Relaxed structures from a DFT study of Na on Zn's site at the perfect screw dislocation in ZnTe (F-43m)

They can include metastable forms and reference structures, such as a clean host or a free molecule. Learned potentials proposed many of the starting structures, and made any amorphous part.

The defect in the dipole's cell (NaTe288Zn287, net moment 1 μB), relaxed in r2SCAN:
576
Lattice="22.9788 -21.1906 2.1604 22.2197 21.1906 -2.162 0 0 17.2967" pbc="T T T"
Zn 32.447 11.06 -1.039
Te 14.892 10.08 -0.858
Te 29.927 10.236 -0.816
Zn 14.91 7.43 -0.744
Zn 17.391 10.962 -0.686
Te 17.384 13.61 -0.679
Zn 27.392 14.599 -0.674
Te 19.933 6.577 -0.556
Te 27.437 6.677 -0.594
Te 22.412 10.14 -0.599
Zn 24.904 11.05 -0.634
Te 24.897 13.699 -0.581
Zn 19.873 14.513 -0.567
Zn 22.421 7.491 -0.525
Zn 19.962 3.929 -0.364
Zn 27.447 4.034 -0.398
Te 19.847 17.161 -0.42
Zn 22.326 18.079 -0.382
Te 24.981 3.104 -0.304
Te 22.227 20.723 -0.098
Te 22.643 -0.462 0.076
Zn 17.659 0.376 0.067
Zn 25.109 0.47 0.083
Te 15.213 -0.552 0.156
Te 30.012 -0.409 0.156
Te 6.104 3.154 0.338
Zn 22.717 -3.104 0.351
Te 27.758 -3.934 0.468
Zn 38.755 3.884 0.467
Zn 15.234 -3.168 0.56
Zn 30.275 -3.074 0.593
Zn 8.556 4.098 0.642
Te 36.277 2.969 0.708
Te 8.594 6.72 0.769
Te 32.817 -7.502 0.882
Zn 12.747 -6.662 0.958
Te 12.743 -4.032 0.967
Zn 33.727 7.515 0.974
Te 11.114 10.139 1.038
Zn 11.127 7.49 1.138
Te 33.717 10.164 1.08
Te 10.223 -7.481 1.24
Zn 35.336 -6.696 1.178
Te 35.333 -4.063 1.168
Te 31.192 6.765 1.312
Zn 13.632 10.971 1.272
Te 13.69 2.945 1.42
Zn 31.146 4.155 1.426
Zn 28.666 11.096 1.38
Zn 7.661 -3.083 1.541
Te 16.165 6.531 1.458
Te 18.652 10.09 1.492
Te 26.171 10.193 1.519
Te 28.668 13.744 1.46
Zn 16.121 14.484 1.471
Zn 37.81 -3.192 1.578
Zn 16.177 3.869 1.646
Te 23.69 6.63 1.647
Zn 18.659 7.438 1.581
Zn 26.176 7.545 1.573
Zn 21.144 10.999 1.56
Te 21.137 13.649 1.592
Zn 23.627 14.558 1.597
Te 5.147 -3.938 1.659
Te 21.244 3.059 1.834
Te 28.721 3.142 1.759
Zn 23.719 3.984 1.837
Te 23.597 17.208 1.753
Te 37.729 -0.57 1.986
Te 7.418 -0.413 1.967
Zn 40.204 0.388 2.099
Zn 2.466 0.471 2.07
Zn 13.822 0.316 2.217
Zn 21.376 0.424 2.201
Te 18.92 -0.508 2.253
Te 26.396 -0.409 2.274
Te 21.605 -18.132 2.449
Zn 24.081 -17.204 2.443
Zn 28.881 0.519 2.356
Zn 9.682 0.693 2.444
Te 23.991 -3.974 2.534
Zn 18.975 -3.149 2.541
Zn 4.836 4.04 2.513
Te 24.06 -14.561 2.628
Zn 26.476 -3.054 2.589
Te 40.058 3.01 2.573
Zn 19.036 -13.742 2.697
Zn 26.545 -13.643 2.695
Zn 21.525 -10.183 2.721
Te 21.523 -7.535 2.695
Zn 24.012 -6.622 2.686
Te 16.498 -4.058 2.713
Te 16.544 -14.646 2.823
Te 19.034 -11.092 2.792
Te 26.548 -10.998 2.755
Te 29.05 -7.451 2.82
Zn 16.508 -6.695 2.822
Te 31.582 -3.92 2.83
Te 9.867 3.253 2.834
Zn 29.044 -10.096 2.892
Zn 14.014 -10.196 3.016
Zn 31.562 -6.571 2.995
Te 34.226 -0.5 3.035
Zn 34.937 3.983 2.993
Te 14.008 -7.556 3.085
Te 35.009 6.626 3.079
Zn 11.502 -3.087 3.161
Zn 34.12 -3.082 3.299
Zn 32.449 11.059 3.288
Te 36.603 -7.577 3.374
Te 11.643 -0.496 3.438
Te 32.467 3.178 3.423
Te 12.394 6.577 3.357
Zn 8.961 -6.574 3.451
Zn 12.442 3.925 3.469
Zn 29.927 7.587 3.518
Te 14.892 10.079 3.466
Te 29.931 10.227 3.518
Te 8.971 -3.916 3.63
Zn 14.909 7.43 3.58
Zn 17.391 10.964 3.637
Te 17.384 13.611 3.643
Te 39.082 -4.064 3.749
Te 27.442 6.677 3.729
Te 22.411 10.142 3.725
Zn 24.903 11.051 3.691
Te 24.896 13.7 3.744
Zn 27.391 14.6 3.652
Te 19.932 6.579 3.768
Zn 22.42 7.493 3.797
Zn 19.873 14.515 3.757
Zn 41.56 -3.157 3.915
Zn 3.864 -3.073 3.863
Te 17.484 3.002 3.872
Zn 27.463 4.032 3.906
Te 19.847 17.163 3.903
Zn 22.327 18.081 3.941
Te 24.989 3.107 4.018
Zn 19.96 3.93 3.958
Te 41.489 -0.513 4.209
Te 3.723 -0.427 4.193
Zn 6.162 0.54 4.186
Te 22.229 20.724 4.222
Zn 36.362 0.312 4.299
Zn 43.95 0.425 4.253
Te 22.637 -0.462 4.391
Zn 17.659 0.376 4.389
Zn 25.099 0.469 4.376
Te 15.213 -0.552 4.48
Te 30.249 -0.378 4.476
Te 25.349 -18.085 4.579
Zn 20.324 -17.259 4.647
Te 20.241 -4.022 4.715
Zn 22.72 -3.104 4.671
Te 6.104 3.154 4.661
Te 20.304 -14.612 4.836
Zn 22.791 -13.696 4.802
Te 27.754 -3.943 4.782
Zn 38.76 3.882 4.802
Te 27.811 -14.512 4.858
Te 22.788 -11.049 4.879
Zn 25.279 -10.137 4.908
Te 25.279 -7.491 4.863
Zn 20.261 -6.666 4.855
Zn 15.234 -3.168 4.884
Zn 30.229 -2.986 4.874
Zn 15.296 -13.729 5.022
Zn 17.778 -10.211 4.971
Te 17.772 -7.568 4.972
Zn 27.774 -6.588 4.952
Te 36.258 2.969 5.01
Zn 8.555 4.099 4.965
Zn 30.298 -13.609 5.066
Te 15.279 -11.085 5.145
Te 30.307 -10.972 5.079
Te 8.594 6.72 5.093
Te 32.821 -7.495 5.207
Zn 32.826 -10.144 5.316
Zn 12.747 -6.663 5.283
Te 12.743 -4.032 5.292
Zn 33.728 7.508 5.29
Na 32.898 0.952 5.368
Te 11.115 10.14 5.362
Te 33.716 10.156 5.408
Zn 35.341 -6.682 5.5
Te 35.34 -4.047 5.501
Zn 11.127 7.491 5.462
Te 10.224 -7.483 5.567
Zn 31.213 4.069 5.595
Te 31.209 6.703 5.64
Zn 13.632 10.973 5.595
Te 13.69 2.945 5.744
Zn 28.665 11.095 5.705
Te 16.165 6.531 5.782
Te 18.651 10.091 5.816
Te 26.171 10.191 5.844
Te 28.667 13.743 5.785
Zn 16.121 14.484 5.795
Zn 37.822 -3.177 5.912
Zn 7.661 -3.082 5.866
Zn 18.658 7.439 5.905
Zn 26.175 7.543 5.89
Zn 21.143 11 5.883
Te 21.136 13.65 5.916
Zn 23.625 14.56 5.922
Te 5.147 -3.938 5.984
Zn 16.177 3.868 5.97
Te 23.689 6.631 5.969
Te 28.75 3.135 6.06
Te 23.596 17.21 6.078
Te 21.243 3.059 6.156
Zn 23.716 3.984 6.15
Te 37.803 -0.547 6.312
Te 7.418 -0.413 6.291
Zn 40.253 0.39 6.401
Zn 2.467 0.471 6.393
Zn 13.822 0.315 6.541
Zn 21.375 0.424 6.519
Zn 28.822 0.48 6.463
Te 18.919 -0.509 6.575
Te 26.359 -0.427 6.575
Te 21.608 -18.132 6.77
Zn 24.082 -17.204 6.765
Zn 9.682 0.693 6.768
Zn 4.836 4.04 6.837
Te 23.988 -3.981 6.858
Zn 18.974 -3.15 6.864
Zn 26.475 -3.069 6.9
Te 40.073 3.012 6.896
Te 24.06 -14.561 6.952
Zn 19.033 -13.746 7.024
Zn 26.545 -13.645 7.019
Zn 21.523 -10.187 7.045
Te 21.521 -7.539 7.019
Zn 24.01 -6.628 7.009
Te 16.497 -4.06 7.037
Te 16.538 -14.65 7.148
Te 19.032 -11.096 7.116
Te 26.546 -11.001 7.079
Te 29.044 -7.456 7.145
Zn 16.507 -6.698 7.146
Te 31.548 -3.93 7.133
Zn 29.041 -10.1 7.216
Te 9.867 3.253 7.158
Zn 14.012 -10.201 7.341
Zn 31.554 -6.581 7.32
Zn 35.034 3.934 7.299
Te 14.006 -7.56 7.41
Te 34.988 6.584 7.403
Zn 11.501 -3.087 7.486
Te 34.268 -0.591 7.6
Zn 32.446 11.053 7.612
Te 36.603 -7.576 7.697
Zn 34.072 -3.205 7.65
Te 12.394 6.577 7.681
Zn 8.96 -6.575 7.776
Te 11.643 -0.497 7.762
Zn 12.442 3.925 7.793
Zn 29.927 7.567 7.822
Te 14.891 10.08 7.79
Te 29.932 10.21 7.835
Te 32.459 3.211 7.858
Zn 14.909 7.431 7.904
Te 8.97 -3.917 7.955
Te 27.442 6.668 8.046
Te 22.41 10.142 8.049
Zn 17.391 10.964 7.962
Zn 24.901 11.05 8.014
Te 17.384 13.611 7.968
Zn 27.39 14.6 7.976
Te 39.09 -4.065 8.075
Te 19.932 6.578 8.091
Zn 22.419 7.492 8.119
Te 24.894 13.7 8.068
Zn 19.872 14.517 8.082
Zn 41.565 -3.151 8.239
Zn 3.863 -3.072 8.188
Te 17.484 3.001 8.196
Zn 27.464 4.023 8.196
Te 19.848 17.164 8.229
Te 24.99 3.105 8.333
Zn 19.96 3.93 8.28
Zn 22.326 18.082 8.266
Te 41.502 -0.509 8.535
Te 3.724 -0.426 8.517
Zn 6.162 0.539 8.51
Zn 32.304 0.677 8.542
Te 22.234 20.726 8.55
Zn 36.51 0.345 8.593
Zn 43.958 0.426 8.579
Te 22.632 -0.465 8.711
Zn 17.659 0.375 8.712
Zn 25.092 0.472 8.69
Te 15.213 -0.554 8.804
Te 30.012 -0.425 8.808
Te 25.35 -18.085 8.902
Zn 20.332 -17.253 8.97
Te 20.237 -4.026 9.039
Zn 22.716 -3.108 8.994
Te 6.104 3.154 8.986
Zn 22.795 -13.694 9.126
Te 27.754 -3.939 9.111
Zn 38.78 3.886 9.126
Te 20.308 -14.608 9.161
Te 27.811 -14.513 9.182
Te 22.79 -11.047 9.203
Zn 25.281 -10.137 9.232
Te 25.278 -7.49 9.188
Zn 20.256 -6.671 9.178
Zn 15.233 -3.17 9.208
Zn 30.271 -3.083 9.238
Zn 17.77 -10.221 9.296
Te 17.767 -7.576 9.296
Zn 27.773 -6.589 9.277
Te 36.296 2.957 9.343
Zn 8.556 4.098 9.29
Zn 15.282 -13.75 9.351
Zn 30.298 -13.611 9.39
Te 30.306 -10.974 9.404
Te 8.594 6.719 9.417
Te 15.269 -11.102 9.47
Te 32.821 -7.499 9.53
Zn 32.825 -10.147 9.64
Zn 12.745 -6.666 9.607
Te 12.742 -4.035 9.616
Zn 33.727 7.495 9.621
Te 11.115 10.138 9.686
Te 33.713 10.145 9.73
Zn 35.346 -6.701 9.836
Te 35.346 -4.073 9.846
Zn 11.127 7.49 9.786
Te 10.222 -7.488 9.891
Zn 13.633 10.966 9.923
Te 31.198 6.707 9.964
Zn 28.666 11.088 10.021
Te 13.69 2.944 10.068
Zn 31.137 4.087 10.074
Te 16.165 6.53 10.106
Te 18.651 10.09 10.14
Te 28.667 13.737 10.105
Zn 16.124 14.481 10.122
Zn 37.829 -3.18 10.232
Zn 7.658 -3.083 10.191
Zn 18.658 7.438 10.229
Zn 26.175 7.538 10.211
Te 26.171 10.187 10.164
Zn 21.143 11 10.208
Te 21.134 13.65 10.241
Zn 23.624 14.56 10.246
Te 5.144 -3.937 10.309
Zn 16.177 3.867 10.295
Te 23.688 6.628 10.291
Te 28.697 3.142 10.401
Te 23.593 17.21 10.405
Te 21.244 3.057 10.478
Zn 23.719 3.982 10.472
Te 7.415 -0.413 10.618
Te 37.821 -0.562 10.664
Zn 40.259 0.379 10.732
Zn 2.47 0.473 10.719
Zn 21.373 0.422 10.842
Te 18.917 -0.511 10.899
Te 26.321 -0.431 10.904
Zn 13.823 0.314 10.865
Zn 28.755 0.528 10.905
Te 21.612 -18.13 11.094
Zn 24.085 -17.202 11.089
Zn 9.681 0.691 11.095
Te 23.981 -3.983 11.183
Zn 18.973 -3.152 11.189
Zn 26.468 -3.076 11.229
Te 40.081 3.007 11.223
Zn 4.838 4.041 11.161
Te 24.062 -14.559 11.276
Zn 19.036 -13.743 11.348
Zn 26.546 -13.643 11.343
Te 21.518 -7.539 11.344
Zn 24.007 -6.63 11.334
Te 19.031 -11.095 11.441
Te 26.547 -10.999 11.403
Zn 21.522 -10.186 11.369
Te 16.496 -4.063 11.361
Te 16.543 -14.648 11.473
Zn 29.043 -10.099 11.541
Te 29.046 -7.453 11.469
Zn 16.505 -6.701 11.47
Te 31.57 -3.931 11.475
Te 9.866 3.251 11.483
Zn 31.56 -6.588 11.646
Zn 35.034 3.93 11.62
Zn 14.009 -10.207 11.665
Te 14.004 -7.565 11.733
Te 34.24 -0.514 11.745
Te 34.992 6.582 11.729
Zn 11.501 -3.089 11.809
Zn 32.447 11.052 11.935
Te 36.607 -7.584 12.03
Zn 34.09 -3.11 11.962
Te 12.393 6.575 12.005
Zn 8.96 -6.577 12.099
Te 11.644 -0.498 12.086
Zn 12.442 3.924 12.117
Te 14.893 10.076 12.117
Te 32.46 3.248 12.202
Zn 14.91 7.427 12.23
Zn 29.922 7.576 12.155
Te 29.93 10.216 12.158
Te 8.969 -3.919 12.278
Zn 17.392 10.961 12.288
Zn 24.903 11.047 12.336
Te 17.385 13.608 12.295
Zn 27.39 14.6 12.296
Te 39.089 -4.069 12.403
Te 19.933 6.576 12.415
Te 27.436 6.676 12.376
Zn 22.42 7.49 12.444
Te 22.411 10.139 12.372
Te 24.896 13.698 12.39
Zn 19.872 14.515 12.409
Zn 3.86 -3.071 12.513
Te 17.486 3 12.52
Zn 41.564 -3.152 12.566
Zn 19.963 3.927 12.605
Zn 27.44 4.037 12.557
Te 19.844 17.163 12.558
Zn 22.323 18.082 12.594
Zn 32.259 0.701 12.663
Te 24.976 3.104 12.664
Te 3.719 -0.426 12.846
Zn 6.158 0.54 12.837
Te 41.51 -0.511 12.867
Zn 36.424 0.338 12.914
Zn 43.963 0.426 12.906
Te 22.221 20.724 12.886
Te 22.62 -0.467 13.041
Zn 17.662 0.374 13.039
Zn 25.073 0.471 13.03
Te 15.215 -0.554 13.129
Te 30.006 -0.417 13.13
Te 25.351 -18.083 13.227
Zn 20.336 -17.254 13.295
Zn 22.715 -3.11 13.322
Te 6.103 3.155 13.311
Te 20.236 -4.027 13.364
Te 27.748 -3.941 13.437
Zn 38.774 3.882 13.446
Te 20.309 -14.608 13.485
Te 27.812 -14.512 13.507
Zn 22.795 -13.693 13.45
Te 22.789 -11.047 13.527
Te 25.277 -7.49 13.512
Zn 20.255 -6.672 13.504
Zn 15.234 -3.17 13.532
Zn 17.769 -10.22 13.621
Zn 25.28 -10.137 13.557
Te 17.766 -7.576 13.621
Zn 27.772 -6.592 13.602
Zn 30.258 -3.084 13.558
Zn 8.555 4.098 13.614
Zn 15.285 -13.749 13.676
Zn 30.299 -13.61 13.714
Te 30.308 -10.972 13.728
Te 36.288 2.96 13.67
Te 8.594 6.719 13.741
Te 15.269 -11.101 13.794
Te 32.823 -7.498 13.856
Zn 12.745 -6.667 13.931
Te 12.743 -4.036 13.939
Zn 33.725 7.5 13.949
Zn 32.827 -10.147 13.965
Te 11.115 10.138 14.01
Zn 11.127 7.489 14.11
Te 33.714 10.149 14.054
Te 10.222 -7.489 14.213
Zn 35.342 -6.679 14.151
Te 35.34 -4.046 14.154
Zn 13.631 10.97 14.244
Te 31.193 6.726 14.294
Zn 28.663 11.098 14.343
Te 13.691 2.944 14.392
Zn 31.146 4.103 14.399
Te 16.166 6.529 14.431
Te 28.666 13.745 14.428
Zn 16.12 14.48 14.446
Zn 7.659 -3.083 14.513
Zn 26.172 7.543 14.545
Te 18.653 10.088 14.466
Te 26.17 10.19 14.49
Zn 21.145 10.997 14.532
Te 5.146 -3.938 14.631
Zn 37.822 -3.17 14.554
Zn 16.179 3.867 14.619
Te 23.687 6.628 14.618
Zn 18.66 7.437 14.554
Te 21.138 13.648 14.565
Zn 23.627 14.557 14.569
Te 28.703 3.154 14.734
Te 23.596 17.207 14.727
Te 21.242 3.056 14.806
Zn 23.714 3.983 14.808
Te 7.417 -0.413 14.94
Te 37.802 -0.549 14.966
Zn 40.244 0.385 15.046
Zn 2.461 0.471 15.05
Te 18.921 -0.51 15.228
Te 26.327 -0.427 15.231
Zn 13.823 0.315 15.189
Zn 21.378 0.422 15.18
Zn 28.76 0.542 15.241
Te 21.615 -18.13 15.42
Zn 24.087 -17.201 15.414
Zn 9.682 0.693 15.417
Te 23.985 -3.98 15.509
Zn 18.973 -3.151 15.515
Te 40.077 3.01 15.546
Zn 4.835 4.04 15.487
Te 24.063 -14.558 15.6
Zn 26.472 -3.071 15.563
Zn 19.035 -13.743 15.671
Zn 26.547 -13.642 15.667
Te 26.548 -10.998 15.727
Zn 21.523 -10.185 15.694
Te 21.52 -7.538 15.668
Zn 24.009 -6.628 15.659
Te 16.496 -4.061 15.686
Te 16.542 -14.65 15.797
Te 19.032 -11.094 15.765
Te 29.046 -7.452 15.794
Zn 16.506 -6.699 15.795
Te 31.565 -3.928 15.794
Te 9.867 3.252 15.807
Zn 29.043 -10.098 15.865
Zn 35.029 3.934 15.948
Zn 14.01 -10.204 15.99
Zn 31.558 -6.584 15.969
Te 14.005 -7.562 16.058
Zn 11.502 -3.088 16.133
Te 34.225 -0.509 16.073
Te 34.993 6.59 16.054
Te 36.602 -7.577 16.346
Zn 34.084 -3.104 16.277
Te 12.394 6.577 16.329
Zn 8.96 -6.574 16.422
Te 11.644 -0.497 16.409
Zn 12.442 3.925 16.441
Te 32.458 3.275 16.524
Zn 29.914 7.601 16.478
Te 8.97 -3.917 16.601
Te 39.082 -4.068 16.722
Zn 3.863 -3.074 16.836
Te 17.485 3.001 16.845
Zn 41.556 -3.152 16.893
Zn 32.251 0.733 16.988
Te 41.467 -0.511 17.202
Te 3.723 -0.428 17.168
Zn 36.415 0.368 17.198
Zn 43.934 0.424 17.24
Zn 6.161 0.54 17.159
Te 25.348 -18.085 17.554
Zn 20.332 -17.253 17.617
Te 20.239 -4.024 17.688
Te 20.31 -14.607 17.808
Te 27.81 -14.513 17.831
Zn 22.796 -13.692 17.774
Te 25.28 -7.487 17.836
Zn 20.258 -6.668 17.828
Te 22.791 -11.046 17.851
Zn 17.772 -10.217 17.945
Zn 25.282 -10.135 17.881
Te 17.769 -7.573 17.945
Zn 27.774 -6.584 17.928
Zn 15.284 -13.745 17.999
Zn 30.297 -13.612 18.038
Te 15.271 -11.096 18.118
Te 30.305 -10.975 18.052
Zn 32.824 -10.15 18.289
